First-principles data

HSEsol run on Cu3Au-type PdCu3, Au substitutional on Pd, substituted fraction x = 1/8 finished: electronic density of states near the Fermi level (within about 0.4 eV) = 0.212 states/eV per atom
DFT-PBEsol run on monoclinic Ti2Mo4Si5 (titanium molybdenum silicide) (C2/c) (remark: doubtful: it relaxed to a cell whose proportions differ from the given one's by over 8%) finished: electronic density of states near the Fermi level (within about 0.4 eV) = 0.635 states/eV per atom
OFR2 run on γ-Nb4N3 (I4/mmm) finished: electronic density of states near the Fermi level (within about 0.4 eV) = 0.396 states/eV per atom
r²SCAN+SOC run on trigonal intermetallic TaNb2WCo8 (P3m1), vanadium substitutional on Nb (next to 12 Co, 1 Nb and 3 W), substituted fraction x = 1/6 finished: electronic density of states near the Fermi level (within about 0.4 eV) = 1.413 states/eV per atom